DFT results

compound  symmetry  system  theory  remark  result
(11-20) SrNi2F6 surface  P-31m, no. 162  7.8 Å thick layer  r2SCAN+rVV10  -  net magnetic moment μ 0.44 μB/atom
TaSi2  P3212  Mo substituting for Si, 1 in 18  mBEEF  doubtful: it includes the strain energy of another functional's geometry  ΔE_sub 2.15 eV